Computed values

Crystal & Space group & Method & Result & lab value \\
\hline
Na₂PoTe & Cmcm, No. 63 & r²SCAN+rVV10 & mass density 4.74 g cm⁻³; cohesive energy 2.50 eV atom⁻¹ & - \\
La3Th & P63/mmc & r²SCAN+rVV10 & mass density 7.72 g cm⁻³; cohesive energy 4.68 eV atom⁻¹; density of states at the Fermi level 1.766 per eV per atom & - \\
SrCuSi₃ & I4mm, No. 107 & r2SCAN & mass density 4.36 g cm⁻³; E_hull (compound itself excluded from the hull) 70 meV atom⁻¹; cohesive energy 4.22 eV atom⁻¹; density of states at the Fermi level 0.19 per eV per atom & - \\
YSn2 & Cmmm & r2SCAN & mass density 6.85 g cm⁻³; E_hull (compound itself excluded from the hull) 25 meV atom⁻¹; cohesive energy 4.16 eV atom⁻¹; density of states at the Fermi level 0.36 per eV per atom & - \\
Co₂Pd₂Be₃Al & P4/mmm, No. 123 & r2SCAN & mass density 7.59 g cm⁻³; E_hull (compound itself excluded from the hull) 1 meV atom⁻¹; cohesive energy 4.57 eV atom⁻¹; density of states at the Fermi level 0.15 per eV per atom & - \\
Rb₃InP₂ & R3̄m, No. 166 & r²SCAN+rVV10 & mass density 3.04 g cm⁻³; E_hull (compound itself excluded from the hull) 93 meV atom⁻¹; cohesive energy 2.45 eV atom⁻¹ & - \\
Ba2ZrSe4 & I4/mmm & r²SCAN+rVV10 & mass density 5.18 g cm⁻³; E_hull (compound itself excluded from the hull) 47 meV atom⁻¹; cohesive energy 5.08 eV atom⁻¹ & - \\
K3TlAl4Te8 & Cc & r2SCAN & mass density 4.21 g cm⁻³; E_hull (compound itself excluded from the hull) 4 meV atom⁻¹; cohesive energy 3.19 eV atom⁻¹ & - \\
CuCl₃ & P1̄, No. 2 & r²SCAN+rVV10 & mass density 3.06 g cm⁻³; E_hull (compound itself excluded from the hull) 115 meV atom⁻¹; cohesive energy 2.56 eV atom⁻¹ & - \\
CsThS₂ & R3̄m, No. 166 & PBEsol & mass density 6.11 g cm⁻³; density of states at the Fermi level 0.71 per eV per atom & - \\
TlBiF4 & P4/mmm & r²SCAN+rVV10 & mass density 7.83 g cm⁻³; E_hull (compound itself excluded from the hull) 49 meV atom⁻¹; cohesive energy 3.79 eV atom⁻¹ & - \\
NaSrNiGa & Cmcm, No. 63 & r2SCAN & mass density 3.37 g cm⁻³; E_hull (compound itself excluded from the hull) 55 meV atom⁻¹; cohesive energy 2.84 eV atom⁻¹; density of states at the Fermi level 0.79 per eV per atom & - \\
Zr₃Al₂C₄ & R3̄m, No. 166 & r²SCAN+rVV10 & mass density 5.61 g cm⁻³; cohesive energy 6.95 eV atom⁻¹; density of states at the Fermi level 0.234 per eV per atom & - \\
CaSb₂Se₂S₂ & R3̄m, No. 166 & r²SCAN+rVV10 & mass density 4.70 g cm⁻³; E_hull (compound itself excluded from the hull) 51 meV atom⁻¹; cohesive energy 3.64 eV atom⁻¹ & - \\
LuSI & Pmmn, No. 59 & vdW-DF-cx & mass density 5.82 g cm⁻³; E_hull (compound itself excluded from the hull) -10 meV atom⁻¹ & LuSI (hexagonal): density = 5.7 g/cm³ (X-ray density) \\
Bi₂Ti₂SnAs₂O₁₂ & R3, No. 146 & r2SCAN & mass density 6.42 g cm⁻³; cohesive energy 4.96 eV atom⁻¹ & - \\
Th₂ZrN₃Br₃ & Pmmn, No. 59 & r²SCAN+rVV10 & mass density 7.00 g cm⁻³; E_hull (compound itself excluded from the hull) 51 meV atom⁻¹; cohesive energy 6.25 eV atom⁻¹ & - \\
Ca₃PCl₃ perovskite & - & r²SCAN+rVV10 & mass density 2.37 g cm⁻³; E_hull (compound itself excluded from the hull) -29 meV atom⁻¹; cohesive energy 4.38 eV atom⁻¹ & - \\
Sr3As11P3 & P21 & r²SCAN+rVV10 & mass density 4.54 g cm⁻³; E_hull (compound itself excluded from the hull) 41 meV atom⁻¹; cohesive energy 3.45 eV atom⁻¹ & - \\
ScBr₂O₄(ClO₂) & C2, No. 5 & LDA & mass density 2.73 g cm⁻³ & - \\
Ir₆Sn₅B₂ & P6̄2m, No. 189 & r²SCAN+rVV10 & mass density 13.82 g cm⁻³; E_hull (compound itself excluded from the hull) -5 meV atom⁻¹; cohesive energy 6.12 eV atom⁻¹; density of states at the Fermi level 0.19 per eV per atom & - \\
ScHfSb & I4/mmm, No. 139 & r2SCAN & mass density 8.42 g cm⁻³; E_hull (compound itself excluded from the hull) 34 meV atom⁻¹; cohesive energy 5.05 eV atom⁻¹; density of states at the Fermi level 0.92 per eV per atom & - \\
MgMo₂Si₄ & I4/mmm, No. 139 & r2SCAN & mass density 5.40 g cm⁻³; cohesive energy 4.75 eV atom⁻¹; density of states at the Fermi level 0.164 per eV per atom & - \\
YSi₂B₂ & I4/mmm, No. 139 & r2SCAN & mass density 4.18 g cm⁻³; cohesive energy 5.13 eV atom⁻¹; density of states at the Fermi level 0.271 per eV per atom & - \\